LAK ΔSCF on r²SCAN geometries predicts that a Zn atom (neighbours O at 1.97, 1.97, 1.97 and 1.99 Å; nearest metal Ga at 2.95 Å; 2.4 Å from the defect) at interstitial H (charge +1; as a hydroxyl; nearest metals Ga at 2.3 Å, Zn at 2.4 Å, Zn at 2.6 Å, In at 2.8 Å and In at 2.8 Å) in amorphous InGaZnO4 (a-InGaZnO4) (remark: not checked against measurements; a learned potential made the glass; includes a lasting rearrangement of the glass; without the cell's charged background, about 0.2 eV higher per unit of positive charge) has a Zn 2p XPS binding energy shift vs. the mean over Zn atoms in the defect-free film of -0.35 eV.